Computed values

Q: What does r2SCAN+SOC give for TaPt(001) surface [Pmma, No. 51] (14.9 Å film)?
A: The surface energy is 2.5 J m-2.

Q: What does r2SCAN meta-GGA give for ZrTa3Ga2(110) surface [Fmm2, No. 42] (6.7 Å film)?
A: The surface energy is 2.4 J m-2.

Q: What does HISS give for the (101) surface of Sc5Ru4In [P4/mmm] (9.4 Å film) (remark: doubtful: it includes the strain energy of another functional's geometry)?
A: The surface energy is 2.2 J m-2.

Task: estimate the r2SCAN meta-GGA result for the (010) surface of TaNbN [P21/m] (9.3 Å film).
Answer: surface energy 2.8 J m-2

Task: estimate the DFT (PBEsol) result for Cs2IrCl4Br2(100) surface [I4/mmm, No. 139] (3.7 Å film).
Answer: surface energy 0.1 J m-2

Q: What does HSE06 hybrid DFT give for TiNbMoCo(010) surface [Imm2, No. 44] (8.5 Å film) (remark: doubtful: it includes the strain energy of another functional's geometry)?
A: The surface energy is 2.4 J m-2.

Task: estimate the HSE06 hybrid DFT result for the (10-10) surface of MoIr3 [P63/mmc] (9.5 Å film) (remark: doubtful: it includes the strain energy of another functional's geometry).
Answer: surface energy 3.2 J m-2

Q: What does DFT (PBEsol) give for a (11-20) slab of chromium aluminum carbide (Cr2AlC) [R3m, No. 160] (8.4 Å film)?
A: The surface energy is 2.9 J m-2.

Task: estimate the vdW-DF2 result for Sc3Ru3Ge2Si(10-10) surface [P-62m, No. 189] (6.0 Å film) (remark: doubtful: it includes the strain energy of another functional's geometry).
Answer: surface energy 1.4 J m-2

Q: What does MACE-MPA-0 (machine-learned potential) give for WMo2Cr(110) surface [F-43m, No. 216] (4.3 Å film)?
A: The surface energy is 2.6 J m-2.

Task: estimate the SevenNet-l3i5 (machine-learned potential) result for Pt4Ni5(110) surface [C2/m, No. 12] (6.7 Å film).
Answer: surface energy 2.2 J m-2

Q: What does vdW-DF2 give for the (101) surface of Hf3Zn2 [P4/mmm] (9.5 Å film) (remark: doubtful: it includes the strain energy of another functional's geometry)?
A: The surface energy is 1.5 J m-2.